Q: What does r2SCAN give for HfNF [P21/c]?
A: The energy of formation is -2.87 eV/atom.

Task: estimate the HSE06 result for defect chalcopyrite HgAl2Se4 [I-4].
Answer: calculated least direct gap 2.46 eV

Task: estimate the r2SCAN result for the (001) surface of Rb2MoO4 [C2/m].
Answer: ionization energy 6.62 eV

Q: What does r2SCAN give for hexagonal SrGa2 (strontium digallide) [P6/mmm]?
A: The volume is 25.7 Å³/atom.